Calculations on a (0001)-oriented surface of 1T-titanium disulphide (space group P3̄m1, trigonal) with r2SCAN+rVV10 yield an electron affinity (semilocal DFT) of 5.96 eV and a semilocal ionisation potential IP = E_vac − EV of 6.09 eV.

With r2SCAN+rVV10, we obtain for a (011̄2)-oriented surface of InNb₄Te₄Se₄ (space group R3m, rhombohedral) an electron affinity (semilocal DFT) of 4.80 eV and a semilocal ionisation potential IP = E_vac − EV of 5.24 eV.

Calculations on a (001)-oriented surface of BiCuO₂ (space group P2₁/m, monoclinic) with r2SCAN+rVV10 yield an electron affinity (semilocal DFT) of 3.56 eV and a semilocal ionisation potential IP = E_vac − EV of 4.51 eV.

Calculations on the (010) surface of Mg2ZnTe3 (space group Cc) with r2SCAN+rVV10 yield an electron affinity (semilocal DFT) of 3.32 eV and a semilocal ionisation potential IP = E_vac − EV of 5.92 eV.